Simulation summary

Formula, Case, Functional, Mean Bader charge of Ge [e], Mean Bader charge of Hf [e], Mean Bader charge of Zr [e], Mean Bader charge of O [e]
polar orthorhombic (Pca21) Hf0.5Zr0.5O2 with Ge on 6.25% of the cation sites, "(001) film, in-plane biaxial strain -2%, a single quasi-random Hf15Zr15Ge2O64 configuration", r2SCAN+rVV10, 2.53, 2.72, 2.69, -1.35